Calculated properties

crystal  symmetry  system  functional  remark  result
transition state for the gas-phase ligand-exchange reaction NbF$_5$ + BBr$_3$ → NbBrF$_4$ + BBr$_2$F  -  along the singlet reaction coordinate  ωB97X-D3(BJ)  -  magnitude of the imaginary wavenumber 235 cm-1; Hirshfeld fragment charge (first reactant) -0.07 e
α-cristobalite SiO$_2$(101) surface with 4.9 single silanols/nm²  -  etch step (*O)2(*S)SiF + H(g) → (*O)2SiHF + *S• (H• breaking the Si-S back bond, from the Si side; S in place of one of the site's O neighbours), A$_{cell}$ = 1.63 nm²  HSE06-D3(BJ)//r2SCAN+rVV10  -  calculated thin-slab energy gap before the reaction step, taking surface states into account 6.44 eV; vacuum-referenced highest occupied eigenvalue of the slab prior to the step -7.87 eV; lowest unoccupied level of the slab relative to the vacuum level before reaction -1.43 eV; calculated band gap of the thin slab at the transition state, including surface states 2.63 eV; calculated electronic gap of the thin slab model with surface-bound products, counting surface states 2.62 eV
breaking of the Si-O bond in a cluster model of SiO$_2$, Si(OH)$_3$-OSiH$_3$, on reaction with HF$_2$⁻ in the aqueous phase  -  associative attack at 1 molar etchant, with 4 more water molecules included explicitly  ωB97M-V/SMD//B3LYP-D4  this method missed its lab check  ΔE$_{el}$(separated reactants → intermediate adduct) -43.4 kJ mol⁻¹
m-HfO$_2$  -  Hf vacancy defect complexed with the Li interstitial, charge -1, atom: O with 1 O at 1.49 Å, 1 Li at 2.09 Å and 1 Hf at 2.15 Å, 2.1 Å from the defect  DFT (r2SCAN)  -  ground-state Bader charge of O -0.71 e; change in O Bader charge relative to the perfect crystal 0.58 e
bixbyite Y$_2$O$_3$  -  substitutional Ge on the Y site complexed with substitutional Hf on the Y site, charge -1, spin 1/2, on the Y site with 6 O at a mean 2.28 Å and the Y site with 6 O at a mean 2.28 Å, about C1 symmetry, nucleus: O with 1 Hf at 2.05 Å and 2 Y at 2.26 to 2.27 Å, 3.18 Å from the atom with the most spin  PBEsol on HSE06 geometries  -  isotropic ¹⁷O hyperfine constant A$_{iso}$ -10.2 MHz; A$_{dip}$(¹⁷O) (A∥ = A$_{iso}$ + 2A_dip) -2.50 MHz; Voronoi spin population of the atom 0.025 electrons
amorphous GaZnO_x (Ga/Zn = 2/1)  -  Ga atom (neighbours O at 1.83, 1.84 and 1.91 Å; H at 1.64 Å; nearest metal Zn at 3.16 Å; 1.64 Å from the defect) at interstitial H (charge -1; as H on metal; nearest metals Ga at 1.6 Å, Zn at 1.8 Å, Zn at 3.0 Å, Ga at 3.4 Å and Ga at 3.4 Å)  HSE06 on r2SCAN geometries  such values missed their lab check; a learned potential made the glass; usually not the lowest form at this charge  ⁷¹Ga quadrupole coupling constant (C_Q) 18.0 MHz; η (EFG) 0.44
a-InGaZnO (In:Ga:Zn = 1:4:1)  -  O atom (bonded to 1 In, 1 Ga and 1 Zn; to 1 In, 2 Ga and 1 Zn without the defect; 2.98 Å from the defect) at an O vacancy with one H 2.6 Å away (charge -1; as H on metal; the missing O was bonded to 1 In and 2 Ga; the metals nearest to the vacant site are Ga at 1.4 Å, In at 1.9 Å, Ga at 2.1 Å, Zn at 3.1 Å and Ga at 3.4 Å)  LAK on r2SCAN geometries  such values missed their lab check; a learned potential made the glass; metals trap two of the electrons, and in HSE06 such forms are almost never as stable as charge +1; the sign means little, as η is near 1  C_Q(¹⁷O) -4.52 MHz
Si(100)-(2×1), with one F on each dimer atom  -  O atom (in O2Ru; bonded to Ru, and to Si of the surface) of reacted RuO4 (split into O2Ru (on Si) and 2 × O (on Si)), coverage 0.85 per nm²  r2SCAN ΔSCF on r2SCAN+rVV10 geometries  not checked against measurements; other products may be lower; less sure, as electrons probably drifted into a level that the hole pulls down  O 1s binding energy shift relative to O bonded to Ru in gas-phase RuO$_4$ -2.31 eV; screening contribution to the O 1s binding energy shift with respect to O bound to Ru in gaseous RuO$_4$ -2.63 eV
amorphous In-Zn oxide (In:Zn = 1:3)  -  O atom (bonded to 3 In and 1 Zn at 2.10 to 2.26 Å), defect-free, quenched sample 5  r2SCAN with semicore states  such values missed their lab check; a learned potential made the glass  C_Q(¹⁷O) -2.05 MHz
bare MgO(100)  -  C atom (bonded to 3 H and N; one of 8 alike) of intact adsorbed Ti(NMe2)4, coverage 0.71 per nm²  PBEsol ΔSCF on r2SCAN+rVV10 geometries  not checked against measurements  core-level C 1s binding-energy shift relative to C bonded to 3 H and N in gaseous Ti(NMe2)4, a mean over 8 such atoms -0.70 eV
adsorbed (CH3)2NNH2 on Pt(111)  -  -  detailed balance with unit sticking on optB88-vdW//rev-vdW-DF2  the same calculation in rev-vdW-DF2 missed its lab check on binding energies  log10 of the desorption rate constant in s⁻¹ at 200 °C -0.7; log10 of the desorption rate constant in s⁻¹ at 300 °C 2.4; log10 of the desorption rate constant in s⁻¹ at 400 °C 4.5
a-InGaZnO (In:Ga:Zn = 10:1:1)  -  In atom (bonded to 5 O; 3.54 Å from the defect) (the higher in coupling of 2 such) at an O vacancy (charge 0; the missing O was bonded to 3 In and 1 Ga; nearest metals Ga at 1.7 Å, In at 1.9 Å, In at 2.4 Å, In at 2.9 Å and In at 3.5 Å)  HSE06 on r2SCAN geometries  such values missed their lab check, which had only other elements; a learned potential made the glass  ¹¹⁵In nuclear quadrupole coupling constant (C_Q) -162 MHz
6-atom Zn nucleus on an Al(111) substrate  -  before reaction with the surface  r2SCAN+rVV10  this method missed its lab check; a larger cell may hold a lower, longer shape  energy difference between heaped or upright and flat-lying structures (former minus latter) 0.18 eV
CH4 adsorbed on Al-terminated γ-TiAl(110) precovered with 10.2 CH3 per nm²  -  slab cell with a surface area of 1.37 nm²  rev-vdW-DF2  the surface itself rearranges; the layer rearranges into a lower form than its reference; may include a further rebuilding of the surface  C-H bond length of the adsorbed species 1.10 Å
I adatom on Ni-terminated δ-Ni$_2$Si(100) (b < a < c setting) with 5.7 CO nm⁻² preadsorbed  -  slab cell with a surface area of 1.05 nm²  rev-vdW-DF2  the layer rearranges into a higher form than its reference, and a lower one may exist  net Bader charge of the adsorbate -0.22 e; work-function difference between the surface with and without the adsorbate -0.06 eV; ω$_{max}$ of the adsorbate (harmonic) 126 cm-1
Ru(0001), with a quarter layer of O in hcp hollows (2×2)  -  Cl atom (bonded to Al, and to Ru of the surface; one of 2 alike) of intact adsorbed AlMeCl2, coverage 0.99 per nm²  PBEsol ΔSCF on r2SCAN+rVV10 geometries  not checked against measurements  core-level Cl 2p3/2 binding-energy shift (relative to Cl bonded to Al in gaseous AlMeCl2, after adding the adsorbate-free surface's work function) -1.77 eV
normal Si–O bond near the interface of SiO$_2$ on Si$_{0.5}$Ge$_{0.5}$(001) with its lattice strained to that of Si  -  0.6 Å into the Si0.5Ge0.5 from interface 1, total charge 0, reaction: Si-O + HF → Si-F + H-O  r2SCAN+rVV10 + transition-state theory with a kT/h prefactor  one path at one site in one model; not checked against measurements  log10(k$_{forward}$ [s⁻¹]), ZPE included, at 125 °C 0.5; log10(k$_{forward}$ [s⁻¹]), ZPE included, at 400 °C 5.8; log10(k$_{reverse}$ [s⁻¹]) at 125 °C, incl. ZPE 8.5; log10(k$_{reverse}$ [s⁻¹]) at 400 °C, incl. ZPE 10.5
clean Pd(111) surface  -  surface Pd atom (bonded to 9 Pd, and to F of the adsorbate; level with the adsorbate-free surface's top heavy atom; one of 6 alike) beside reacted XeF2 (split into Xe (on Pd) and 2 × F (on Pd)), surface coverage 0.95 nm⁻²  r2SCAN ΔSCF on r2SCAN+rVV10 geometries  its lab check passed, but had no case like this; other products may be lower  Pd 3d5/2 core-level binding energy relative to E$_F$ (calibrated against one experimental peak) 334.81 eV; ΔBE(Pd 3d5/2) vs. the substrate peak -0.28 eV; initial-state contribution to the substrate-referenced palladium 3d5/2 binding-energy shift -0.25 eV; final-state (screening) contribution to the Pd 3d5/2 binding energy shift from the substrate line -0.03 eV
wurtzite AlN  P63mc  W on Al's site, charge +1, spin 1, about C3v symmetry, nucleus: Al with 4 N at 1.87 to 1.90 Å, 3.19 Å from the atom with the most spin, mean of 6 alike  PBEsol on HSE06 geometries  the isotropic part lacks core polarization  isotropic component of the aluminum-27 hyperfine interaction 11.3 MHz; axial part b of the aluminum-27 hyperfine interaction (A∥ = A$_{iso}$ + 2b) 0.99 MHz
organosilicate glass (SiCOH) with one methyl group to each Si (modelled as Si22C22O33H66)  -  reaction Si-O + H2S → Si-SH + H-O of one molecule with one Si-O bond, lowest found in a search over such bonds  r2SCAN on r2SCAN+rVV10 geometries  barely checked against measurements; the glass is a bond-switching model; probably about 0.2 eV too low, to judge by coupled cluster on molecules  saddle-point energy (isolated molecule + pristine glass taken as zero) 1.60 eV
α-Al$_2$O$_3$(0001) slab with a fluorinated surface holding 15.3 F per nm²  -  ligand transfer F* + SiCl(CH3)3 → Cl* + SiF(CH3)3, which hands Cl to a top Al atom (originally bonded to 3 O and 3 F), 1.37 nm² slab cell  r2SCAN+rVV10  a surface atom is also pulled from its site; the product has a lower form  change in zero-point energy from the separated reactants to the separated products -0.01 eV
formation of [Ga(C$_5$H$_{10}$NO$_2$S)(H$_2$O)$_4$]²⁺ and 2 H$_2$O from [Ga(H$_2$O)$_6$]³⁺ and C$_5$H$_{10}$NO$_2$S⁻ in aqueous solution  -  ligand, in any protonation state: L-methioninate  r2SCAN-D4/SMD//B3LYP-D4 with 12 explicit outer waters  the same calculation in ωB97M-V/SMD missed its lab check; the method's mean absolute error on like measurements is 2.9 log units  decadic logarithm of the complexation constant at 25 °C 9.4
gaseous GeHEt  -  name: ethylhydridogermanium  binary-encounter-Bethe (BEB) theory on G0W0 levels//ωB97X-D3(BJ)  not checked against measurements  total electron impact ionisation cross-section at 70 eV 10.7 Å²; total electron impact ionisation cross-section at 100 eV 10.0 Å²; total electron impact ionisation cross-section at 200 eV 7.54 Å²; total electron impact ionisation cross-section at 500 eV 4.24 Å²; total electron impact ionisation cross-section at 1000 eV 2.53 Å²
gas-phase oxidative addition NbHCp2 + HCl → NbH2Cp2Cl  -  -  PBE0-D3(BJ)//ωB97X-D3(BJ)  the same calculation in ωB97M-V missed its lab check on transition metals' reaction enthalpies; the path may end in a higher isomer of the product  heat of reaction ΔH at 298 K -154.7 kJ mol⁻¹